How well do first-principles methods describe isokite (CaMg(PO4)F)?

### Density
| source | value | notes |
|---|---|---|
| expt. | 3.24 g/cm³ | isokite |
| expt. | 3.29 g/cm³ | isokite, measured specific gravity |
| expt. | 3.32 g/cm³ | isokite, natural mineral, about 1.6 wt% SrO |
| expt. | 3.27 g/cm³ | isokite |
| r2SCAN | 3.26 g/cm³ | calculated |